We ran r²SCAN with semicore states on an O atom (bonded to 1 In and 2 Ga at 1.85 to 2.20 Å) in low-density amorphous InGaZnO₄ (5.24 g/cm³) (defect-free, melt-quenched sample 1) (remark: such values missed their lab check; a learned potential made the glass) and found that its quadrupole coupling C_Q of ¹⁷O is 5.50 MHz.